- V3O6(AsO4) [P-4m2]: hybrid DFT (HSE06) theoretical band gap 3.03 eV
- zinc molybdenum oxide (Zn2Mo3O8) [R3m, no. 160], no spin: DFT (r2SCAN) density 6.14 g/cm³, cohesive energy 5.16 eV/atom
- YB3C3 [Pm-3n, no. 223]: DFT (PBE) volume 7.9 Å³ per atom
- cerium yttrium scandium oxide (CeYSc2O6) [Pmn2_1, no. 31]: r²SCAN+U theoretical band gap 1.93 eV